compound & theory & remark & result \\
\hline
one Zn adatom on defective free-standing monolayer 1T-PtSe$_2$ (one Pt vacancy) & RPBE on r2SCAN+rVV10 geometries & not checked against measurements; may not be converged; a trap on the path costs more to leave; from below, a trap on the path costs more to leave; the highest hop lies on one face, not in the crossing; leaving the opening costs more & permeation barrier through the sheet from the upper side, relative to the adsorption site where the atom lands 0.05 eV; ΔE‡ for upward passage through the sheet, relative to the landing site on the lower face 1.44 eV \\
one Ca adatom on defective free-standing monolayer 1T-PtSe$_2$ (one Pt vacancy) & HSE06+rVV10 on r2SCAN+rVV10 geometries & not checked against measurements; the atom pulls one of the sheet's from its place; leaving the opening costs more & permeation barrier through the sheet from the upper side, relative to the adsorption site where the atom lands 1.75 eV; ΔE‡ for upward passage through the sheet, relative to the landing site on the lower face 1.57 eV \\
one Cs atom on free-standing monolayer 1H-MoS2 with three empty S columns about one ring & r2SCAN+rVV10 & not checked against measurements & trans-sheet penetration energy barrier measured from the as-landed position 6.09 eV \\
single Ga atom on suspended single-layer InSe with one V_Se in the top face & r2SCAN+rVV10 & not checked against measurements; a trap on the path costs more to leave & permeation barrier through the sheet from the upper side, relative to the adsorption site where the atom lands 1.58 eV; ΔE‡ for upward passage through the sheet, relative to the landing site on the lower face 1.59 eV \\